| Formula | Symmetry | Method | Calculated VBM–CBM gap [eV] |
|---|---|---|---|
| Al7BiAg16B8O32 | I-4 | HSE06 | 1.52 |
| BaAu2SiSe4 | I222 | HSE06 | 1.65 |
| Sc6TeSe3 | P21/m | r2SCAN | 0.00 |
| two-layer pseudowollastonite (CaSiO3) | - | DD-r2SCANH | 8.65 |
| Bi2SeS2 | R-3m | HSE06 | 1.35 |
| SnTe7S16 | R-3m | HSE06+D3 | 0.87 |
| Sr23NiNb4O32 | P1 | HSE06 | 1.23 |
| TiCuAgTe3 | C2/m | HSE06 | 0.60 |